{"compound": "In2Te5", "space_group": "I4/m", "system": "(100) surface, 12.0 Å film", "method": "HSE", "calculated smallest valence-to-conduction band gap at the same k-point [eV]": 1.772}
{"compound": "LuGaO3", "space_group": "C2/m, monoclinic", "system": "neutral O-site vacancy (site 2 of 3), cell size N_atoms = 30", "method": "r²SCAN", "calculated largest spacing between adjacent energy levels near the Fermi level [eV]": 2.638, "calculated energy separation between the highest filled and lowest empty states [eV]": 2.638}